Simulation summary

| Formula | System | Functional | Remark | Result |
|---|---|---|---|---|
| α-cristobalite SiO2(101) with 4.9 single silanols per nm² | band of the O-H stretch of OH bonded to Zr (the highest in wavenumber of 3 such; one mode per cell) at the reacting site before the step Zr-O-H* + HfCl4 → Zr-O-HfCl3* + HCl (earlier: ZrCl4 binds at O-H and loses Cl as HCl, then H2O replaces the grafted group's Cl with OH, releasing HCl (three times)), 1.6 nm² cell | rev-vdW-DF2 | - | bond length averaged over the stretching bonds 0.965 Å |
| β-Si3N4(0001) with 6.0 NH2 and 6.0 NH per nm² | band of the N-H stretch of weakly hydrogen-bonded NH bonded to two Si (one mode per cell) at the reacting site after the step Ru(dmbd)(CO)3 → Ru(dmbd)(CO)2* + CO (dmbd = 2,3-dimethylbutadiene), 1.5 nm² cell | rev-vdW-DF2 | the product may have lower forms | bond length averaged over the stretching bonds 1.027 Å |
| bare (111)-oriented Rh | band of the Rh-C stretch of CH2 bonded to C and Rh (one mode per cell) at the reacting site after the step ZnEt2 → ZnEt* + Et*, 1.0 nm² per periodic cell | DFT (PBEsol) | the product may have lower forms | bond length averaged over the stretching bonds 2.075 Å |
| otherwise H-covered Si(110) | band of the Si-H stretch of SiH bonded to three Si (2 modes per cell) beside the reacting site before the step PH3(g) → PH2* + H* (at two bonded surface atoms (bare Ge and bare Ge)), 1.3 nm² cell | DFT (PBEsol) | - | bond length averaged over the stretching bonds 1.510 Å |
| hydroxyl-terminated α-Al$_{2}$O$_{3}$(0001) (15.3 μ-OH/nm²) | band of the antisymmetric Al-O stretch of OH bonded to three Al (mixed with the skeletal bend at Al bonded to six O; one mode per cell) at the reacting site after the step O-SiMe3* + AlMe3 → O-AlMe2* + SiMe4 (earlier: SiMe3(NMe2) binds at O-H and loses NMe2 as HNMe2), 1.4 nm² per periodic cell | DFT (PBEsol) | the product may have lower forms | bond length averaged over the stretching bonds 1.891 Å |
| a-InGaZnO$_{4}$ surface at a coverage of 6.9 OH/nm² | band of the Ga-O stretch of OH bonded to Ga (the lower in wavenumber of 2 such; one mode per cell) at the reacting site after the step O-ZrCl3* + H2O → O-ZrCl2(OH)* + HCl (earlier: ZrCl4 binds at O-H and loses Cl as HCl), 1.2 nm² per periodic cell | DFT (PBEsol) | one small patch, and a learned potential made the glass; other bonds also changed, which the equation doesn't show; the product may have lower forms | bond length averaged over the stretching bonds 1.816 Å |
| pristine β-Ga$_{2}$O$_{3}$(010) | band of the symmetric C-H stretch of CH3 bonded to N (2 modes per cell) at the reacting site after the step SiMe3(NMe2) → SiMe3* + NMe2*, 1.4 nm² per periodic cell | r²SCAN+rVV10 | the product may have lower forms | bond length averaged over the stretching bonds 1.095 Å; Cartesian spring constant between the bonded atoms along the internuclear axis 29.1 eV/Å² |
| p(2×2)-O on Ir(111) at a quarter monolayer in fcc hollows | band of the C-H stretch of CH bonded to two C and Ru (the higher in wavenumber of 2 such; 8 modes per cell) at the reacting site after the step RuCp2 → C10H9Ru* + H* (RuCp2 dissociates at a C-H bond of a ring), 1.0 nm² per periodic cell | r²SCAN+rVV10 | the product may have lower forms | bond length averaged over the stretching bonds 1.081 Å; Cartesian spring constant between the bonded atoms along the internuclear axis 33.8 eV/Å² |
| bare Ru(0001) | band of the symmetric Ru-N stretch of N bonded to two C and two Ru (mixed with the motion of the slab's own bonds; one mode per cell) at the reacting site before the step NMe2* → NMe* + CH3* (earlier: NMe2 is adsorbed alone), 1.0 nm² cell | DFT (PBEsol) | - | bond length averaged over the stretching bonds 2.118 Å |
| bare (110)-oriented Mo | band of the C-H stretch of CH3 bonded to three Mo (the highest in wavenumber of 3 such; one mode per cell) at the reacting site after the step InMe3 → InMe2* + Me*, 1.1 nm² per periodic cell | r²SCAN+rVV10 | the product may have lower forms | bond length averaged over the stretching bonds 1.110 Å; Cartesian spring constant between the bonded atoms along the internuclear axis 26.4 eV/Å² |
| hydroxylated monoclinic HfO2(-111), with 2.3 terminal OH and 2.3 bridging OH per nm² | band of the Mo-O stretch of O bonded to two Hf and Mo (mixed with the symmetric Hf-O stretch of O bonded to two Hf and Mo; one mode per cell) at the reacting site before the step O-MoF5* + H2O → O-MoF4(OH)* + HF (earlier: MoF6 binds at O-H and loses F as HF), 1.3 nm² cell | DFT (PBEsol) | other bonds also changed, which the equation doesn't show | bond length averaged over the stretching bonds 1.911 Å |
| bare (110)-oriented W | band of the W-O stretch of O bonded to Mo and W (mixed with the Mo-O stretch of O bonded to Mo and W; one mode per cell) at the reacting site after the step MoO2Cl2 → MoO2Cl* + Cl*, 1.1 nm² per periodic cell | DFT (PBEsol) | the product may have lower forms | bond length averaged over the stretching bonds 1.944 Å |